Calculated properties

(010) Sr₂AgGa surface (Amm2, orthorhombic), 9.1 Å slab | BLYP | vacuum work function: 1.5 eV
Y3Zn11 (C2/m), neutral O interstitial, 28-atom cell, Y-rich | DFT (PBEsol) | energy of formation: -3.3 eV